First-principles data

With r²SCANh, we obtain for A-La2O3 a calculated direct band gap of 5.16 eV. Measurements on La2O3 (C-form, Ia-3) find an optical gap of 5.6 eV (film, onset of strong absorption, UV absorption edge).
Calculations on Cu4KAsS4 (space group P21) (with r2SCAN cell and atomic positions) with HSE yield a calculated direct band gap of 2.29 eV.